Calculated properties

Formula; Space group; lab value; Theory; Remark; ΔE_f [eV per atom]
hexagonal RbLiCrO₄; P6₃, No. 173; -; HSE; -; -1.88
PdAu2CuIn2; P3m1; -; vdW-DF2; doubtful: it includes the strain energy of another functional's geometry; 0.12
trigonal ScNiCuAl; P-3m1, No. 164; -; TM; doubtful: it includes the strain energy of another functional's geometry; -0.44
hexagonal ZrNi₃Ge₂; P6₃/mmc, No. 194; -; r²SCAN; -; -0.54
rhombohedral TiPt; R-3m, No. 166; -; r²SCAN-L; -; -0.56
orthorhombic In₅N₂P₃; Imm2, No. 44; -; GGA-PBEsol; -; -0.03
AlNbO4; Cmcm; -; BLYP; doubtful: it includes the strain energy of another functional's geometry; -2.84
hexagonal W₃Se₂Te₄; P-6m2, No. 187; -; LDA; doubtful: it includes the strain energy of another functional's geometry; -0.12
rhombohedral CsReCl₆; R-3m, No. 166; -; TPSS; doubtful: it includes the strain energy of another functional's geometry; -0.98
orthorhombic InSbTe₃; Cmc2₁, No. 36; -; HSE06+D3(BJ); doubtful: it includes the strain energy of another functional's geometry; -0.22
monoclinic Au₈InSn₂; C2/m, No. 12; -; HSE; doubtful: it includes the strain energy of another functional's geometry; -0.04
hexagonal GaAlBi₂; P6₃mc, No. 186; -; LDA; doubtful: it includes the strain energy of another functional's geometry; 0.24
trigonal TaSi₅CGe₅; P3m1, No. 156; -; GGA-PBEsol; -; 0.40
trigonal Rh₅Ni; P-3m1, No. 164; -; SevenNet-l3i5 (machine-learned potential); -; 0.03
tetragonal Mg₄Pt₃Hg; P4/mmm, No. 123; -; vdW-DF-cx; doubtful: it includes the strain energy of another functional's geometry; -0.72
monoclinic Hg₂Sn₂AsSb₃; C2, No. 5; -; PET-OMAD-S (machine-learned potential); -; 0.04
orthorhombic MgIn₂O₄; Cmce, No. 64; -; AM05; doubtful: it includes the strain energy of another functional's geometry; -1.75
tetragonal In₃BiTe₂; I4/mmm, No. 139; -; MACE-MPA-0 (machine-learned potential); -; -0.21
tetragonal USbTe; P4/nmm, No. 129; -; PET-OMat-S (machine-learned potential); -; -0.55
rhombohedral TaW₂N₃; R32, No. 155; -; LDA; doubtful: it includes the strain energy of another functional's geometry; -0.86
SnSe; P63mc; SnSe (Pnma): formation enthalpy -88.6 kJ/mol; MACE-MPA-0 (machine-learned potential); doubtful; -0.31
trigonal In₂SbTe₃; P-3m1, No. 164; -; rev-vdW-DF2; -; -0.22
tetragonal Fe₂Co₄AlGa; P4/nmm, No. 129; -; GGA-PBEsol; -; -0.30
T′-La2CuO4; I4/mmm; -; r²SCAN; -; -2.93
rhombohedral Ge₃Si₃C₄; R3m, No. 160; -; SevenNet-l3i5 (machine-learned potential); -; 0.54
CaAuAs; P-62m; -; HSE; doubtful: it includes the strain energy of another functional's geometry; -0.89
tetragonal ZrTiSi; P4/nmm, No. 129; -; MACE-MPA-0 (machine-learned potential); -; -0.49
triclinic C₄H₅N₃Te; P-1, No. 2; -; SOGGA11; doubtful: it includes the strain energy of another functional's geometry; 0.19
monoclinic SnGeSi₂O₈; Pm, No. 6; -; LAK; doubtful: it includes the strain energy of another functional's geometry; -2.28
C5H4Br2OS2; C2/c; -; SevenNet-0+D3(BJ) (machine-learned potential); -; -0.24
AuAlSnSe4; I-4; -; r²SCAN; -; -0.51
hexagonal Mg₂Cu₃Ge; P6₃/mmc, No. 194; -; GGA-PBEsol; -; -0.23